According to r2SCAN with HSE06 band edges, ruthenium substituting for aluminum (Ru_{Al}) in luzonite-type AlGa3As4 (an ordered alloy) (remark: less sure for a partly filled d or f shell) has a transition level ε(+/0) measured from the VBM of 0.83 eV, a transition level ε(+/0) measured down from the CBM of 0.84 eV, a transition level ε(0/−) measured from the VBM of 1.24 eV and a transition level ε(0/−) measured down from the CBM of 0.43 eV.